According to DFT-HSE06, the V(Ca) defect in CaMgSi (Pnma) has an acceptor ionization energy (-/0) of 0.00 eV, a transition level ε(-/0) measured down from the CBM of 0.29 eV, a transition level ε(2-/-) measured from the VBM of 0.03 eV and a transition level ε(2-/-) measured down from the CBM of 0.27 eV. According to r2SCAN+rVV10 with HSE06 band edges, the N(Te) defect in ordered Ba0.5Ca0.5Te2 (P4/nbm) (in the growth limit that most favours this defect) has an E_form at the VBM (q = 0) of 4.00 eV and an E_form at the VBM (q = -1) of 4.03 eV. According to DFT-r2SCAN, the Mo3Si4Y2(010) surface (P2_1/c) (outermost layer YMo, subsurface Si) has a work function of 3.3 eV. At the r2SCAN+rVV10 level, MnPdTe2 (R3m) shows a nearest-neighbour bond length d(Pd–Te) of 2.66 Å and a nearest-neighbour bond length d(Mn–Te) of 2.67 Å.